{"compound": "hydroxylated α-cristobalite SiO2(101) with 4.9 single silanols per nm²", "system": "reaction O-Fe(C5H5)* + O3 → O-Fe(C5H5O3)* (oxidant's insertion; following O-H* + FeCp2 → O-Fe(C5H5)* + CpH; the grafted Fe is bonded to one O and one OH of the surface), 1.63 nm² cell", "method": "transition-state theory on HSE06-D3(BJ)//r2SCAN+rVV10", "remark": "not checked against measurements; a barrierless path may exist; one determinant describes ozone poorly", "log10(k/s⁻¹) from an intermediate at 300 °C": 9.3, "log10(k/s⁻¹) from an intermediate at 400 °C": 9.7}
{"compound": "amorphous In-Ga-Zn-O (In:Ga:Zn = 10:1:1)", "system": "O atom (bonded to 3 In; to 4 In without the defect; 3.42 Å from the defect) at interstitial H (charge +1; as a hydroxyl; nearest metals In at 2.7 Å, In at 2.7 Å, In at 2.9 Å, Zn at 3.1 Å and In at 3.1 Å)", "method": "HSE06 on r2SCAN geometries", "remark": "such values missed their lab check; a learned potential made the glass", "¹⁷O quadrupole coupling C_Q (eQV_zz/h) [MHz]": 5.78}
{"compound": "decomposition of AlH(CH3)2* to Al(CH3)2* + H* on the Al/Co termination of CoAl(110) in the presence of preadsorbed aluminum (14.3 atoms/nm²)", "system": "0.91 nm² cell", "method": "harmonic transition-state theory on RPBE//rev-vdW-DF2", "remark": "an adsorbed state may be short-lived", "log10 of the reverse rate constant in s⁻¹ at 300 °C, per site at unit coverages": 11.7}
{"compound": "surface reaction Si3H8* → SiH3SiHSiH3* + H* on silicon-terminated NbSi2(10-12) precovered with 7.8 CH3/nm²", "system": "1.53 nm² cell", "method": "optB88-vdW//rev-vdW-DF2", "remark": "the same calculation in rev-vdW-DF2 missed its lab check on clean surfaces' barriers; the barrier may be too high, as the path starts above the reactants' lowest state; the surface itself rearranges; the layer rearranges into a higher form than its reference, and a lower one may exist; may include a further rebuilding of the surface", "transition-state energy relative to the gas-phase reactant [eV]": 0.95}